DFT results

[r²SCAN+rVV10] In5NSb4 [I-4]: formation energy = -0.1 eV/atom
[SOGGA] TaScSr2O6 [P4/mmm]: shear modulus (Hill average) = 99.74 GPa, Young's modulus (Hill average) = 249.0 GPa, elastic constant C11 = 283.1 GPa, elastic constant C12 = 120.6 GPa, elastic constant C13 = 79.69 GPa